First-principles data

[r2SCAN on PBEsol geometries] RuAl [Pm-3m, cubic], randomly distributed O interstitials, 11.8 for every 100 atomic sites of the perfect crystal: density of states at the Fermi level = 0.44 states/(eV atom)
[r2SCAN meta-GGA] NbAs [I41md, tetragonal], isolated 0.69 nm thick (100) slab, 4 monolayers (remark: a slightly lower magnetic state may exist): density of states at the Fermi level = 0.899 states/(eV atom)
[LDA on PBEsol geometries] CuAl2 [I4/mcm], randomly placed Al vacancies, 2.9 per 100 lattice sites, or 4% of the Al sites: density of states at the Fermi level = 0.37 states/(eV atom)
[r2SCAN meta-GGA] Al [Fm-3m, cubic], free-standing [111] nanowire (d = 1.58 nm), 85-atom repeat unit: density of states at the Fermi level = 0.418 states/(eV atom)
[DFT (PBEsol)] Ta [Im-3m, cubic], randomly distributed C interstitials, 12.0 for every 100 atomic sites of the perfect crystal: density of states at the Fermi level = 0.91 states/(eV atom)
[PBEsol on rescaled r2SCAN geometries] ZrN [Fm-3m, cubic], isolated 0.49 nm thick (110) slab, 3 monolayers: density of states at the Fermi level = 0.470 states/(eV atom)
[LDA on PBEsol geometries] LiAl [Fd-3m, cubic], random distribution of Al on the Li sublattice, Li-site fraction 12%, overall site fraction 6.2/100 (remark: a cell changed shape, which a film might not allow): density of states at the Fermi level = 0.27 states/(eV atom)
[DFT (PBEsol)] IrAl [Pm-3m, cubic], random distribution of Ir on the Al sublattice, Al-site fraction 12%, overall site fraction 6.1/100 (remark: a cell changed shape, which a film might not allow): density of states at the Fermi level = 0.35 states/(eV atom)
[r2SCAN on PBEsol geometries] Al5W [P6322, hexagonal], disorder due to antisite defects, long-range atomic order -0.01, ordered limit 1, random limit 0 (remark: a cell changed shape, which a film might not allow): density of states at the Fermi level = 0.41 states/(eV atom), energy above the perfect crystal = 0.168 eV/atom
[DFT (PBEsol)] Al4Ca [I4/mmm, tetragonal], disorder due to antisite defects, long-range atomic order 0.00, ordered limit 1, random limit 0 (remark: the lattice partly rebuilt itself on relaxing; a cell changed shape, which a film might not allow): density of states at the Fermi level = 0.44 states/(eV atom), energy above the perfect crystal = 0.097 eV/atom
[r2SCAN meta-GGA] Mo [Im-3m, cubic], isolated 0.47 nm thick (100) slab, 3 monolayers (remark: magnetic here, unlike the bulk, perhaps spuriously): density of states at the Fermi level = 0.788 states/(eV atom)
[PBEsol on rescaled r2SCAN geometries] Cu [Fm-3m, cubic], free-standing [100] nanowire (d = 0.61 nm), 9-atom repeat unit: density of states at the Fermi level = 0.631 states/(eV atom)
[r2SCAN meta-GGA] IrSi [Pnma, orthorhombic], free-standing [001] nanowire (d = 0.42 nm), Ir3Si3 per period, 6 atoms in total (remark: partly reconstructed from the ideal cut; magnetic here, unlike the bulk, perhaps spuriously): density of states at the Fermi level (broadened, with the Fermi level inside its gap) = 0.0043 states/(eV atom)
[r2SCAN meta-GGA] MoSi2 [I4/mmm], free-standing 1.13 nm thick (110) film, 5 atomic layers: density of states at the Fermi level = 0.266 states/(eV atom)
[r2SCAN on PBEsol geometries] Al3Sc [Pm-3m], randomly placed Al vacancies, 2.9 per 100 lattice sites, or 4% of the Al sites: density of states at the Fermi level = 0.31 states/(eV atom)
[r2SCAN on PBEsol geometries] TiN [Fm-3m, cubic], random distribution of O on the N sublattice, N-site fraction 12%, overall site fraction 5.8/100: density of states at the Fermi level = 0.39 states/(eV atom)